HSE06+D3(BJ) gives PdNiTe4 [P2/m, No. 10] (under +6.75% shear between [001] and [010]) a N(E) within ~0.2 eV of EF of 0.350 states/eV per atom, an E_strained − E_unstrained of 16.62 meV atom⁻¹ and a shear stress component of 3.443 GPa. HSE06 predicts that Lu2TiNbGe2 [P-4m2, No. 115] has a N(E) within ~0.2 eV of EF of 0.481 states/eV per atom, a shear modulus (VRH average) of 66.88 GPa, a Hill Young's modulus EH of 166.0 GPa, a c11 of 165.6 GPa, a c12 of 94.13 GPa and a c13 of 58.00 GPa. HSE06 gives ZrTaAlC [P-6m2, No. 187] a N(E) within ~0.2 eV of EF of 0.297 states/eV per atom. PBEsol gives Al3BP3Sb [P3m1, No. 156] a N(E) within ~0.2 eV of EF of 0.159 states/eV per atom.